First-principles data

Q: What does BEEF-vdW give for In2Al2N3Sb (space group Cm)?
A: The E_f is -0.12 eV per atom.

Task: estimate the optPBE-vdW result for trigonal BaBi2LaNi2 (space group P-3m1, no. 164).
Answer: E_f -0.59 eV per atom